Computed values

CaF2(111) slab, top Ca atom (originally bonded to 7 F) carrying 2 C2H5 (the surface has 2 F fewer), in-plane supercell area: 1.52 nm2 | r2SCAN+rVV10 | Bader charge on Ca 1.66 e | combined Bader charge of the ligands -1.54 e | outward movement of the Ca atom 0.04 Å | shortest calcium–surface bond length 2.33 Å | number of bonds still linking the Ca atom to the surface 5
amorphous In-Ga oxide (In:Ga = 2:1), Ga atom (bonded to 4 O; 3.19 Å from the defect) at an O vacancy holding one H (charge +1; as H on metal; the missing O was bonded to 1 In and 2 Ga; nearest metals In at 1.6 Å, Ga at 1.9 Å, Ga at 3.2 Å, In at 3.2 Å and Ga at 3.3 Å) | LAK on r2SCAN geometries (remark: such values missed their lab check; a learned potential made the glass; includes a lasting rearrangement of the glass) | ⁷¹Ga quadrupolar coupling constant C_Q -21.0 MHz
clean (110) surface of tantalum, W atom (in Cl3W; bonded to 3 Cl, and to 4 Ta of the surface) of the adsorbed product of the step WCl4* → WCl3* + Cl* (earlier: WCl5 dissociates at its bond to Cl), adsorption density 0.81 nm⁻² | RPBE ΔSCF on r2SCAN+rVV10 geometries (remark: not checked against measurements; the product may have lower forms; less sure for a transition metal in a compound) | XPS chemical shift of W 4f7/2 vs. W bonded to 6 F in WF6(g) (adsorbate-free surface work function added) -9.67 eV
SiCl4 adsorbed on Si-terminated IrSi(011) (axes b < a < c) precovered with 2.5 CH2CHCH2 per nm², periodic surface cell of 1.57 square nanometres | optB88-vdW//rev-vdW-DF2 (remark: the same calculation in rev-vdW-DF2 missed its lab check on clean surfaces) | adsorption energy ΔE_ads (exothermic negative) -0.54 eV | ΔE_ads relative to the clean surface (positive = weaker adsorption) 0.01 eV
rhombohedral yttrium oxide fluoride (R-3m, No. 166), Si_O | DD-RSH-CAM (remark: this charge state isn't settled) | magnitude of the Si displacement from its lattice site for defect charge +2 1.99 Å
the reaction CH3CH2I* → C2H5* + I* on Mo(110) precovered with 5.3 I per nm², 1.12 nm² cell | r2SCAN+rVV10//rev-vdW-DF2 (remark: the same calculation in rev-vdW-DF2 missed its lab check on clean surfaces' barriers; any barrier to entering the layer is left out) | apparent activation energy relative to the gas-phase reactant -0.17 eV
gaseous InMe(OAc), name: (acetato)(methyl)indium | binary-encounter-Bethe (BEB) theory on G0W0 levels//ωB97X-D3(BJ) (remark: not checked against measurements) | electron-impact TICS at 8 eV 0.0333 Å² | electron-impact TICS at 10 eV 0.307 Å² | electron-impact TICS at 12 eV 0.876 Å² | electron-impact TICS at 15 eV 2.21 Å² | electron-impact TICS at 20 eV 5.35 Å² | electron-impact TICS at 30 eV 10.0 Å²
amorphous In-Ga oxide (In:Ga = 1:5), O atom (bonded to 3 Ga; to 1 In and 3 Ga without the defect; 3.65 Å from the defect) at an O vacancy (charge +2; the missing O was bonded to 3 Ga; nearest metals Ga at 1.4 Å, Ga at 2.2 Å, Ga at 2.4 Å, Ga at 3.4 Å and Ga at 3.5 Å) | LAK on r2SCAN geometries (remark: such values missed their lab check; a learned potential made the glass; the structure isn't a minimum in HSE06; includes a lasting rearrangement of the glass) | nuclear quadrupole coupling constant C_Q of ¹⁷O 4.75 MHz
nickel monoaluminide (Pm-3m, No. 221), F-O pair (both atoms off-center substitutionals on Ni sites), CsCl type structure, 108-site supercell, 2.35 Å apart, on lattice sites 2.86 Å apart, sharing no host neighbours, F beside 2 Al, O beside 4 Al and 1 Ni | r2SCAN meta-GGA | shortest oxygen-aluminum distance 1.95 Å | off-center displacement of O 1.24 Å
HF2⁻-mediated Hf–O bond scission in the HfO2 model cluster Hf(OH)3-OHf(OH)3 in water, microsolvated by 4 extra waters, 1 mol/L etchant, metal binds the entering ligand first | ωB97M-V/SMD//B3LYP-D4 (remark: this method missed its lab check; includes the metal's uptake of water; the metal may hold too few waters; forms with a further bridge, which can be much lower, were left out) | electronic energy ΔE of the prereaction complex referenced to the free reactants -209.2 kJ/mol | electronic energy change from the separated reactants to the first transition state (forming the Hf-F bond) -179.3 kJ/mol | ΔEel(INT1, bond intact, new non-aqua ligand on the metal) vs. separated reactants -232.7 kJ/mol | electronic energy of the second transition state (formation of the Hf–F bond) with respect to the isolated reactants -199.1 kJ/mol | ΔEel of INT2 vs. separated reactants (scissile bond intact, new non-aqua ligand on the metal) -269.7 kJ/mol | ΔE(TS3, Hf–O cleavage) relative to isolated reactants -216.7 kJ/mol
fluorine-passivated β-Ga2O3(010) with 11.6 fluorine atoms per nm², reaction Ga(acnac)3* → Ga vacancy + Ga(acnac)3(g) (acnac = 4-iminopent-2-en-2-olate) at a top Ga atom (originally bonded to 3 F and 2 O), in-plane supercell area: 1.37 nm2 | r2SCAN+rVV10 (remark: not checked against measurements; a state may be metastable; the surface is metastable, as it has a lower form) | desorption energy of the etching product 6.13 eV
an extra Sb atom in amorphous W50Si20N30, relaxed from the largest voids, mean over sites | RPBE on r2SCAN geometries (remark: the same calculation in r2SCAN missed its lab check; a learned potential made the glass; a lower path may be missing; an estimate, as the glass settled further at some sites; other atoms move most in some hops; single hops understate the barrier to diffusion) | E_sol(TS) of the lowest-barrier hop, ref. bulk Sb 2.89 eV
monoclinic zirconium oxide (P21/c, No. 14), Al_Zr–Sc_Zr pair, charge -1, spin 1/2, about C1 symmetry, nucleus: Zr with 7 O at 2.05 to 2.31 Å, 2.31 Å from the atom with the most spin | PBEsol on HSE06 geometries (remark: this charge is never the stable one) | CQ(⁹¹Zr) -37.8 MHz | Voronoi atomic spin population ρ -0.012 electrons
Ti5Si3 (P63/mcm), Zr migration by the vacancy mechanism, on Ti's site, paired with a vacancy of Ti | r2SCAN meta-GGA (remark: a structure wasn't relaxed in its final electronic state) | Zr magnetic moment at the saddle point 0 μB | relaxation volume ΔV_rel at the transition state 8.9 Å^3 | shortest Zr-Si interatomic distance at the saddle point 2.61 Å | shortest Zr-Ti interatomic distance at the saddle point 3.08 Å
Sn (I41/amd), white-tin-type structure, in shear on (010) along [100], other stresses relaxed | RPBE (remark: the same calculation in r2SCAN missed its lab check; the structure may change to another form before the highest stress) | theoretical shear strength at the first true-stress peak 1.57 GPa
HfZrO4 (Pc), S on O's site, on the O site with 2 Hf + 1 Zr neighbours at a mean 2.11 Å, net spin 0 μB at charge +4 and 1 μB at charge +3, in a metastable form at charge +4 | DD-r2SCAN (remark: it has rearranged away from the named sites; one charge is never the lowest (negative U); the host also self-traps holes; such barriers missed their lab check, and real ones can be far lower) | Eb,p (classical, CC diagram, q = +3 before capture) 0.00 eV | non-radiative hole-capture barrier by Marcus theory, starting from charge state +3 0.00 eV
surface step Al(C2H5)Cl* → AlCl* + C2H5* on aluminum/copper-terminated θ-CuAl2(101) | RPBE//rev-vdW-DF2 (remark: this method puts whole depositions too far uphill) | ΔrE for separately adsorbed species -0.02 eV
(B, N)-codoped rock-salt MgO (1 B replacing Mg, 1 N replacing O, 16 formula units), most stable configuration found, fully relaxed, monoclinic Cm, pseudocubic a ≤ b ≤ c | r2SCAN+rVV10 (remark: not checked against measurements; includes local shifts around the defects) | mean polar displacement Δ_Mg along a 0.020 Å | avg. Mg polar shift ∥ b 0.034 Å | average c-axis polar displacement of magnesium atoms 0.034 Å | formal-charge ionic polarization 24.6 μC/cm²
the aqueous equilibrium [Ce(H2O)9]⁴⁺ + SO4²⁻ ⇌ [Ce(SO4)(H2O)7]²⁺ + 2 H2O, ligand, in any protonation state: sulfate | r2SCAN-D4/SMD//B3LYP-D4 with 12 explicit outer waters (remark: the same calculation in ωB97M-V/SMD missed its lab check; the method's mean absolute error on like measurements is 2.9 log units) | log10 of the stability constant at 25 °C 8.8
the gas-phase ligand exchange W(CH3)3F3 + Al(CH3)3 → W(CH3)4F2 + Al(CH3)2F | PW6B95-D3(BJ)//ωB97X-D3(BJ) (remark: not checked against measurements) | singlet TS enthalpy at 298 K with respect to the isolated reactants (step 2 of 2) -75.8 kJ/mol
the reaction Ru(EtCp)2* → Ru(cyclo[C(CHCH3)CHCHCHCH])(EtCp)* + H* on Al-terminated RuAl(100) precovered with 1.9 (EtCp) per nm², 1.61 nm² cell | RPBE//rev-vdW-DF2 (remark: the layer has a lower arrangement that the search missed; the layer rearranges into a higher form than its reference, and a lower one may exist; the search may have missed a lower arrangement of the layer) | apparent activation energy relative to the gas-phase reactant 3.12 eV | ΔEa,app (covered − clean), with gas-phase reference states 1.30 eV
amorphous oxide of In and Zn in the atomic ratio 1:5, Zn atom (bonded to 3 O at 1.89 to 1.92 Å), non-defective cell, melt-quench realization 3 | HSE06 on r2SCAN geometries (remark: such values missed their lab check; a learned potential made the glass) | QCC C_Q for Zn-67 53.9 MHz
platinum dialuminide (Fm-3m, No. 225), Ti_Al | RPBE on r2SCAN geometries (remark: not checked against measurements) | heat of solution of titanium (references: bulk Ti and bulk Al) 0.46 eV
trinickel silicide (Pm-3m, No. 221), vacancy-assisted chromium migration, substituting for Ni, as a complex with a vacant Ni site | r2SCAN meta-GGA (remark: not checked against measurements) | Eb(solute–vacancy), with Eb > 0 for attraction 0.02 eV